Formula; Symmetry; Functional; Remark; Highest phonon wavenumber at q = 0 (without LO–TO splitting) [cm-1]
Ca2Hf2Ni11Pd; I4/mmm; SevenNet-0 (machine-learned potential); without LO-TO splitting; 290